crystal; symmetry; system; theory; electron affinity (EA) [eV]
monoclinic HgPb₅Te₆(0 1 0) surface; C2/m; 13.5 Å thick layer; HISS; 3.59
monoclinic Ga₆P₂As₃Sb(0 1 0) surface; Cm; 17.9 Å thick layer; LDA; 4.06
MnMg₂I₆; -; freestanding sheet; optPBE-vdW; 4.31
monoclinic TiGeO₄(1 1 0) surface; C2/m; 10.5 Å thick layer; HISS; 4.13
monoclinic BeK₂O₂(0 1 0) surface; P2₁/c; 11.5 Å thick layer; HSEsol; 1.06
monoclinic Ca₃N₂(1 0 0) surface; C2/m; 19.4 Å thick layer; HSE; 1.68
tetragonal SnCd₃Se₄(1 0 0) surface; I4̄2m; 6.2 Å thick layer; HISS; 4.73
triclinic GaAuTe₃(0 1 0) surface; P1̄; 6.4 Å thick layer; r²SCAN; 4.24
Ga2BN2P; Imm2; (100) surface, 8.0 Å film; r²SCAN; 3.86
orthorhombic Zn₂Cd₃Se₂Te₃(1 0 0) surface; Imm2; 4.3 Å thick layer; HSE12s; 3.27
Cd3Zn2S5; C2; (100) surface, 17.9 Å film; LDA; 5.11
monoclinic HgCd₄SeTe₄(0 1 0) surface; Cm; 6.8 Å thick layer; LDA; 3.94
orthorhombic AlIn₂Sb₃(0 1 0) surface; Imm2; 6.8 Å thick layer; HSE; 4.29
Ba2MgF6; I4/mmm; (100) surface, 8.0 Å film; r²SCAN; 0.93
orthorhombic TaO₂I; Cmcm; freestanding sheet, layer number N = 1; TASK; 4.45
cubic BiAuCa(1 1 0) surface; F4̄3m; 4.8 Å thick layer; HSE; 3.07
BeCdSSe; P3m1; (11-20) surface, 5.7 Å film; mTASK; 2.39
hexagonal TlY₂RbS₄(112̄0) surface; P6̄m2; 4.0 Å thick layer; HISS; 2.13
orthorhombic GaInPSb(1 0 0) surface; Pmm2; 14.7 Å thick layer; rev-vdW-DF2; 4.29
CaFAt; P4/nmm; sheet, 2 layers; LDA; 3.12
tetragonal MgLiBN₂(1 0 0) surface; I4̄m2; 3.8 Å thick layer; LDA; 2.49
rhombohedral KPF₆(112̄0) surface; R3̄; 7.3 Å thick layer; r²SCAN; 1.15
NaO; Cmce; (110) surface, 6.4 Å film; r²SCAN; 0.95
CuB₂C₈N₈; -; freestanding sheet; HSE12; 5.44
tetragonal Al₄InPSb₄(1 0 0) surface; I4̄; 19.2 Å thick layer; r²SCAN; 4.38
VNa₂KO₄; -; slab cut parallel to the (100) plane, ~14 Å thick, indexed on the ordered crystal's axes, outermost O replaced by Se; r²SCAN; 4.48
Mg2SeTe; P4/mmm; (110) surface, 11.4 Å film; LDA; 4.41
Hf2CN4; P-3m1; (10-11) surface, 14.2 Å film; r²SCAN; 2.76
orthorhombic Zn₂MgTe₃(1 1 0) surface; C222₁; 17.7 Å thick layer; HSE; 3.55
orthorhombic GaKH₂(0 0 1) surface; Cmcm; 13.5 Å thick layer; GGA-PBEsol; 2.56
BeGeN₂; -; slab cut parallel to the (110) plane, ~7 Å thick, indexed on the ordered crystal's axes, outermost Be replaced by Cd; HISS+SOC; 2.89
rhombohedral Al₃InPAs₃(112̄0) surface; R3m; 10.1 Å thick layer; LDA; 4.63